Calculated properties

GGA-PBEsol predicts that Ga2AlSb3 in P3m1 has a Hill-averaged shear modulus GH of 30.37 GPa, a polycrystalline Young's modulus (Hill) of 76.39 GPa, a C11 of 98.39 GPa, a C12 of 32.80 GPa and a C13 of 26.60 GPa.
MACE-MPA-0 (machine-learned potential) predicts that Mg4SnO5 in R-3m has a Hill-averaged shear modulus GH of 55.47 GPa, a polycrystalline Young's modulus (Hill) of 146.6 GPa, a C11 of 249.0 GPa, a C12 of 87.31 GPa, a C13 of 66.82 GPa and a C33 of 294.8 GPa.
PET-OMat-S (machine-learned potential) predicts that TaW2Mo in F-43m has a Hill-averaged shear modulus GH of 105.4 GPa, a polycrystalline Young's modulus (Hill) of 278.6 GPa, a C11 of 419.8 GPa, a C12 of 179.5 GPa, a C44 of 96.59 GPa and a Poisson's ratio νH in the Hill approximation of 0.321.
EAM (force field) predicts that Mg6AuCu in P4/mmm has a Hill-averaged shear modulus GH of 21.05 GPa, a polycrystalline Young's modulus (Hill) of 55.98 GPa, a C11 of 68.20 GPa, a C12 of 48.39 GPa, a C13 of 47.90 GPa and a C33 of 67.68 GPa.
PET-MAD-S 1.6 (machine-learned potential) predicts that ordered Ta0.8Nb0.2P in P-6m2 has a Hill-averaged shear modulus GH of 111.5 GPa, a polycrystalline Young's modulus (Hill) of 273.1 GPa, a C11 of 249.8 GPa, a C12 of 83.38 GPa, a C13 of 124.2 GPa and a C33 of 367.2 GPa.
PET-OMAD-S (machine-learned potential) predicts that hexagonal yttrium disilicide has a Hill-averaged shear modulus GH of 19.94 GPa, a polycrystalline Young's modulus (Hill) of 55.53 GPa, a C11 of 120.8 GPa, a C12 of 113.0 GPa, a C13 of 44.59 GPa and a C33 of 135.7 GPa.
GGA-PBE predicts that ScCu2GaO4 in P-3m1 has a Hill-averaged shear modulus GH of 49.83 GPa, a polycrystalline Young's modulus (Hill) of 133.6 GPa, a C11 of 200.4 GPa, a C12 of 74.15 GPa and a C13 of 94.54 GPa.
PET-OMAD-S+D3(BJ) (machine-learned potential) gives ordered Ge2.5Si0.5N4 in I-4 a Hill-averaged shear modulus GH of 102.0 GPa, a polycrystalline Young's modulus (Hill) of 262.3 GPa, a C11 of 277.3 GPa, a C12 of 166.5 GPa, a C13 of 167.0 GPa and a C33 of 280.9 GPa.
PET-MAD-S 1.6 (machine-learned potential) predicts that TiWSi4 in F222 has a Hill-averaged shear modulus GH of 136.1 GPa and a polycrystalline Young's modulus (Hill) of 323.2 GPa.
revPBE predicts that ScGaO3 in R32 has a Hill-averaged shear modulus GH of 74.88 GPa, a polycrystalline Young's modulus (Hill) of 195.9 GPa, a C11 of 295.7 GPa, a C12 of 137.5 GPa and a C13 of 105.1 GPa.
SevenNet-l3i5 (machine-learned potential) predicts that Mg2TiSiO6 in Cm has a Hill-averaged shear modulus GH of 50.50 GPa, a polycrystalline Young's modulus (Hill) of 127.8 GPa, a Poisson's ratio νH in the Hill approximation of 0.265, a longitudinal acoustic velocity (polycrystalline average) of 6.977 km/s, a transverse acoustic velocity vT in polycrystalline form of 3.943 km/s and a Debye characteristic temperature from elastic data of 582.3 K.
Experiment gives TiNiSn (F-43m) a shear modulus of 67.5 GPa (half-Heusler, isotropic polycrystal, printed as c44, RUS) and a Young's modulus of 171.6 GPa (half-Heusler, polycrystal, hot-pressed, RUS). DFT-LDA predicts that half-Heusler titanium nickel stannide in F-43m has a Hill-averaged shear modulus GH of 80.58 GPa, a polycrystalline Young's modulus (Hill) of 206.7 GPa, a C11 of 274.7 GPa, a C12 of 100.0 GPa and a C44 of 76.37 GPa.